First-principles data

We ran r²SCAN on As segregated to the coincidence interface between Mo(001) and TiN(001) (solute on an Mo site, 1.6 Å from the interface, 0.79 nm²/solute, 8:9 matched surface cells, rotated 45°, TiN strained by -0.7%/-0.7%) (remark: not checked against measurements; an idealized interface, with no sites tried inside the TiN) and found that its segregation energy from a substitutional site in bulk Mo (negative if bound) is -1.81 eV.
We ran r2SCAN with half a core hole on an O atom (neighbours Ga at 1.87 Å (which has 4 O), Zn at 1.88 Å (3 O), In at 2.07 Å (5 O); 3.83 Å from the defect) at an O vacancy (charge 0; the missing O was bonded to 2 In, 1 Ga and 1 Zn; nearest metals In at 1.8 Å, Zn at 1.9 Å, In at 2.3 Å, Zn at 3.2 Å and Ga at 3.2 Å) in amorphous mixed oxide of indium, gallium and zinc in the atomic proportions 1:3:2 (broadening of 1 eV, energy axis shifted so the ZnO peak matches experiment) (remark: such values missed their lab check; a learned potential made the glass; includes a lasting rearrangement of the glass) and found that its peak energy of the O K-edge absorption (5th of 5 peaks) is 547.2 eV.
We ran DD-PBE0 on the fluorine-on-oxygen substitutional defect in amorphous indium-gallium-zinc oxide (In:Ga:Zn molar ratio of 1:2:1) (in place of O that was bonded to Ga at 1.95 and 1.98 Å, Zn at 2.03 Å and In at 2.16 Å, Fermi energy at the conduction band edge, with respect to ½F2 and ½O2) (remark: a learned potential made the glass; not checked against measurements; one site in one model) and found that its formation energy (charge +1) is -0.56 eV.
We ran r²SCAN on one extra Si atom in RhSi [P213] (occupying a Rh site after displacing its Rh atom) (remark: a host atom left its site as it relaxed) and found that its relaxation volume (216-site supercell) is 23.4 Å³, its distance from the defect atom to the nearest Rh atom is 2.18 Å and its Bader charge of the Si defect atom is 0.94 e.
When the reaction O-H* + VCl4 → O-VCl3* + HCl (first ligand exchange) on α-cristobalite SiO2(101) with 4.9 single silanols per nm² (1.63 nm² cell) is calculated with transition-state theory on HSE06-D3(BJ)//r2SCAN+rVV10 with a ωB97M-V cluster correction (remark: r2SCAN+rVV10 missed its lab check on barriers), the log10 of the rate of crossing the barrier in s⁻¹ (from the gas at 1 Torr, per free site, 100 °C) is 0.6, the log10 of the rate of crossing the barrier in s⁻¹ (from the gas at 1 Torr, per free site, 200 °C) is 0.4, the log10 of the rate of crossing the barrier in s⁻¹ (from the gas at 1 Torr, per free site, 300 °C) is 0.4, the log10 of the rate of crossing the barrier in s⁻¹ (from the gas at 1 Torr, per free site, 400 °C) is 0.3, the log10 of the rate constant of crossing the barrier in s⁻¹ (from the adsorbed state, 100 °C) is 3.9 and the log10 of the rate constant of crossing the barrier in s⁻¹ (from the adsorbed state, 200 °C) is 5.7.
When a Zn atom (bonded to 4 O; 3.68 Å from the defect) at an O vacancy holding one H (charge -1; as H on metal; the missing O was bonded to 1 Ga and 2 Zn; nearest metals Zn at 1.3 Å, Zn at 2.0 Å, Ga at 2.7 Å, Ga at 3.2 Å and Ga at 3.4 Å) in amorphous oxide of Ga and Zn in the atomic ratio 1:2 is calculated with HSE06 on r2SCAN geometries (remark: such values missed their lab check; a learned potential made the glass; metals trap two of the electrons, and in HSE06 such forms are almost never as stable as charge +1), the quadrupole coupling C_Q of ⁶⁷Zn is 20.3 MHz.
When a lanthanum substitutional on zirconium (La_Zr) in zircon (ZrSiO4) (charge +1, spin 1, about C1 symmetry, nucleus: La with 8 O at 2.30 to 2.60 Å, part of the defect, 4.86 Å from the atom with the most spin) is calculated with r2SCAN on HSE06 geometries (remark: the defect's images may have set the spin's place; the isotropic part lacks core polarization), the isotropic ¹³⁹La hyperfine coupling a is 5.48 MHz and the axial ¹³⁹La hyperfine coupling b (A∥ = a + 2b) is 9.32 MHz.
We ran ωB97X-D3(BJ) on the transition state of the gas-phase oxidative addition Mo(EtCp)2 + SiH4 → MoH(EtCp)2(SiH3) (on the singlet potential energy surface) (remark: spin-contaminated) and found that its magnitude of the imaginary frequency is 214 cm-1, its total Hirshfeld charge on the first reactant's atoms is 0.02 e and its magnitude of the net spin population on the first reactant's atoms is 0.06.